SnPb3SSe2Te in Pmmm
functional: PET-OMat-S (machine-learned potential)
remark: doubtful: the cell and its end members may not have kept one structure
alloy formation enthalpy from the Pmmm parent compounds Pb₄SSe₂Te and Sn₄SSe₂Te: -1.284 meV atom⁻¹

Sn₂Pb₂SSe₂Te in Pmmm
functional: LAK
remark: doubtful: the cell and its end members may not have kept one structure
alloy formation enthalpy from the Pmmm parent compounds Pb₄SSe₂Te and Sn₄SSe₂Te: 6.477 meV atom⁻¹